According to PBEsol, the (11-20) surface of Rb4SeTe (R-3m) (5.8 Å film) has a CBM depth below vacuum of 1.62 eV.